Crystal; Case; Theory; Attractive force drawing AlF back to the surface after 10.34 fs [eV/Å]; Attractive force drawing AlF back to the surface after 25.31 fs [eV/Å]; Attractive force drawing AlF back to the surface after 43.96 fs [eV/Å]; Attractive force drawing AlF back to the surface after 69.39 fs [eV/Å]; Attractive force drawing AlF back to the surface after 102.06 fs [eV/Å]; Attractive force drawing AlF back to the surface after 144.56 fs [eV/Å]
aluminum (110) (clean starting surface, added fluorine coverage 8.9 nm⁻²); recoil ejection of AlF from the surface, AlF kicked as a unit along the outward surface normal, shared ligands included, bound by 7 Al-Al and 1 F-Al bonds, Al 4.31 Å below the topmost atom, 0.90 nm² supercell, T = 0 K, one 6.032 eV recoil trajectory; r2SCAN molecular dynamics; 4.31; 3.56; 1.67; 0.64; 0.37; 0.34